Computed values

Within HSE06, Bi$_{2}$OF$_{4}$ in C2/c, monoclinic is found to have a calculated minimum direct band gap of 5.83 eV.
Within r2SCAN+rVV10, tetragonal Ga2InNd2 in P4/mbm is found to have a mean atomic volume of 24.6 Å3/atom.
Within r2SCAN, Al$_{6}$Cr in Cmcm, orthorhombic is found to have a modulus of rigidity of 56 GPa and a Young's modulus of 139 GPa.
Within PBEsol, Nb$_{2}$LaGe$_{2}$ in I4/mmm, tetragonal is found to have a modulus of rigidity of 46 GPa and a Young's modulus of 122 GPa.
Within r2SCAN+rVV10, MgCa$_{3}$Te$_{4}$ in Cmmm, orthorhombic is found to have a calculated bandgap of 2.01 eV.
Within r2SCAN, for the best-conducting or the mean polarisation, NiCuAl in Cmcm (remark: above a zero of ε1 at 2.67 eV that is too damped to count) is found to have an E$_{pl}$ of the lowest plasmon mode (best-conducting or average polarization) of 16.91 eV.
SrMg2P2 in P-3m1 was studied in derived from AMSET without the carriers' screening of phonons (r2SCAN's bands fitted to HSE06's, with spin-orbit coupling), and from the phonons' Boltzmann equation (r2SCAN), where its maximum n-type thermoelectric figure of merit at 600 K (κ$_{L}$ scaled from 300 K) equals 0.253.
MgBa$_{2}$As$_{2}$ in Ibam, orthorhombic was studied in HSE06, where its calculated bandgap equals 1.24 eV.
Cu$_{2}$SrGeS$_{4}$ in I$\bar{4}$2m, tetragonal was studied in r2SCAN+rVV10, where its density ρ equals 4.31 g/cc, its E$_{hull}$ (compound itself excluded from the hull) equals 45 meV per atom and its cohesion energy equals 4.22 eV atom⁻¹. In experiments on Cu2SrGeS4 (trigonal), the density is 4 g/cm³ (directly measured, not X-ray).
V$_{2}$Cu$_{2}$CaO$_{8}$ in P2$_{1}$/c, monoclinic was studied in Boltzmann equation in r2SCAN+U, where its wave-like tunneling fraction of the lattice thermal conductivity at 300 K from the Boltzmann transport equation with r2SCAN+U equals 30.94 % and its average frequency-normalised phonon broadening at 300 K from r2SCAN+U Boltzmann transport calculations equals 2.61 %.
Pt7CdSi2 in I4/mmm was studied in r2SCAN, where its ΔH$_{f}$ equals -0.59 eV atom⁻¹.
Within HSE06, Ta$_{2}$Se$_{9}$ in P$\bar{1}$, triclinic is found to have a calculated minimum direct band gap of 1.27 eV.
Within r2SCAN+rVV10, Al$_{5}$As$_{3}$S$_{3}$ in Pmm2, orthorhombic is found to have a modulus of rigidity of 30 GPa and a Young's modulus of 75 GPa.
orthorhombic LiAlSe2 in Pna2_1 was studied in Boltzmann equation in r2SCAN, where its relative coherence contribution to the lattice thermal conductivity at 300 K (BTE, r2SCAN) equals 1.00 %, its lattice thermal conductivity anisotropy ratio κ$_{max}$/κ$_{min}$ at 300 K (BTE, r2SCAN) equals 1.15, its 300 K lattice thermal conductivity (LTC) in the lowest-κ direction from r2SCAN Boltzmann transport calculations equals 8.56 W/(m K), its r2SCAN BTE mode-averaged phonon linewidth normalized by frequency at 300 K equals 1.20 % and its r²SCAN-calculated mean κ$_{ph}$ at 300 K equals 9.15 W/(m K).
Ti4NiBi2 in I4/mcm was studied in r2SCAN+rVV10, where its modulus of rigidity equals 55 GPa and its Young's modulus equals 138 GPa.
Within r2SCAN, the (100) surface of Cu$_{2}$Sr$_{4}$O$_{7}$ in P2$_{1}$/c, monoclinic is found to have a surface energy σ of 0.66 J/m².